[GFN1-xTB (tight binding)] ordered AlP0.25As0.75 (R3m): volume = 21.6 Å3/atom
[PET-OMAD-S (machine-learned potential)] YCu4In (F-43m): G_Hill = 50.54 GPa, aggregate Young's modulus Y (VRH) = 130.1 GPa, stiffness matrix element C11 = 152.8 GPa, stiffness matrix element C12 = 76.12 GPa, stiffness matrix element C44 = 60.83 GPa, νH = 0.287
[GFN1-xTB (tight binding)] GeSiC (Imm2), uniaxially strained by -3% along [100]: lowest ω_opt(Γ) (< 0 if imaginary) = 91.52 cm⁻¹
[DFT (PBEsol)] InB5P6 (R3): volume = 13.4 Å3/atom
[DFT (PBEsol)] TlScF6 (R-3), P = 15 GPa (remark: without LO-TO splitting): top zone-centre optical mode = 605 cm⁻¹
[optB88-vdW] NbW3 (P4_2/mmc): volume = 16.8 Å3/atom
[HSE06 hybrid DFT] ScZr2 (I4/mmm) (remark: doubtful: it includes the strain energy of another functional's geometry): formation energy = 0.09 eV/atom
[AM05] Sr2MgSb2 (Cmc21), -0.8% uniaxial strain along [001]: volume = 33.4 Å3/atom
[DFT (PBEsol)] Sn2Si2CGe3 (Amm2), P = 8 GPa (remark: without LO-TO splitting): top zone-centre optical mode = 553 cm⁻¹
[MACE-MPA-0 (machine-learned potential)] Al2AsSb (R3m) (remark: without LO-TO splitting): top zone-centre optical mode = 332 cm⁻¹
[r2SCAN meta-GGA] In2Al2SbAs3 (P-4m2), +1.5% uniaxial strain along [001], other dimensions held: strain energy per atom = 1.665 meV/atom, stress along the uniaxial loading direction (positive for tension) = 1.310 GPa
[rVV10] HfSnSe3Te (P3m1) (remark: without LO-TO splitting): top zone-centre optical mode = 232 cm⁻¹